Computed values

* hexagonal Ge2InN (P63/mmc, No. 194): MACE-MPA-0 (machine-learned potential) frequency of the lowest Γ-point optical mode (negative values denote imaginary frequencies) -228.5 cm⁻¹
* InB3P4 (P-43m): GFN1-xTB (tight binding) frequency of the lowest Γ-point optical mode (negative values denote imaginary frequencies) -31.66 cm⁻¹